Calculated properties

r2SCAN meta-GGA run on CuAg₃O₂ (R3̄m, no. 166) finished: hole mass (in the ab plane) = 1.2 m_e, hole mass (along c) = 0.36 m_e
r²SCAN+U run on Ni₂CdF₆ (P4₂/mnm, no. 136) finished: hole mass (in the ab plane) = 7.3 m_e, hole mass (along c) = 2.8 m_e